crystal, system, method, remark, result
Ti at the coincidence interface of Cu(111) with Ta-terminated rock-salt TaN(111), "one solute atom per 0.72 nm², matched at 13:9 surface cells, rotated by 13.9°, TaN strained by -2.3% and -2.3%", r²SCAN, "this method missed its lab check; an idealized interface, with no sites tried inside the TaN; the partner has distorted; the conductor would break within itself first", "change in ideal work of separation per segregant atom, Rice-Wang thermodynamic model, segregant on the Cu fracture surface (negative if embrittling) 0.25 eV; change in work of separation per area for cleavage that leaves the solute on copper 0.06 J/m2"
elementary step RhH(CO)4* + * → Rh(CO)4* + H* on Rh(111), -, harmonic transition-state theory on optB88-vdW//rev-vdW-DF2, the same calculation in rev-vdW-DF2 missed its lab check on barriers; it probably has a faster way to split, log10 of the reactive uptake coefficient per gas-surface collision at T = 300 °C 0.0